We ran DFT (r2SCAN) on Y4MgZnS8 (F-43m, cubic) (remark: doubtful: it includes the strain energy of another functional's geometry) and found that its energy of mixing ΔE_mix (reference states: Y2ZnS4 and Y2MgS4, both in space group Fd-3m) is 1.395 meV atom⁻¹.